At the r2SCAN+rVV10 level, a random solid solution of Hf$_{0.952}$Pt$_{0.048}$Se$_2$ [P$\bar{3}$m1] shows an avg. NN spacing (Hf–Se) of 2.67 Å and an avg. NN spacing (Pt–Se) of 2.56 Å.
At the r2SCAN with HSE06 band edges level, a $\mathrm{H_{i}}$ center in Sr$_3$P$_6$O$_6$N$_8$ [P$\bar{3}$] (in the growth regime where the defect forms most readily) shows a charge-state +1 formation energy (E$_F$ at the VB maximum) of -1.06 eV and a charge-state -1 formation energy (E$_F$ at the VB maximum) of 4.56 eV.
At the r2SCAN with HSE06 band edges level, a $\mathrm{V_{S}}$ center in AgGaSeS [I2$_1$2$_1$2$_1$] (in the growth regime where the defect forms most readily) shows a charge-state +2 formation energy (E$_F$ at the VB maximum) of 0.29 eV, a charge-state +1 formation energy (E$_F$ at the VB maximum) of 1.79 eV, a charge-state 0 formation energy (E$_F$ at the VB maximum) of 1.63 eV, a charge-state -1 formation energy (E$_F$ at the VB maximum) of 3.10 eV and a charge-state -2 formation energy (E$_F$ at the VB maximum) of 4.98 eV.
At the r2SCAN level, the (10$\bar{1}$1) surface plane of ZrFe$_6$Ge$_6$ [P6/mmm] (2 Ge termination above 3 Fe) shows an outward displacement of the outermost Ge atoms relative to the slab centre of 0.00 Å.